First-principles data

| Crystal | Space group | Method | Shear modulus [GPa] | Elastic modulus (E) [GPa] | Poisson's ratio | Crystal density [g/cm3] | Bulk modulus (K) [GPa] | Universal anisotropic index |
|---|---|---|---|---|---|---|---|---|
| BiLa₇ | Fm3̄m | r2SCAN | 19.7 | 49.0 | 0.24 | 7.18 | 32.0 | 0.33 |